compound & space group & functional & remark & reaction energy for loss of bromine as a solid [eV per Br atom] \\
\hline
orthorhombic rubidium tin bromide (RbSnBr3) & Pnma, orthorhombic & r2SCAN+rVV10 & the crystal is unstable & 1.13 \\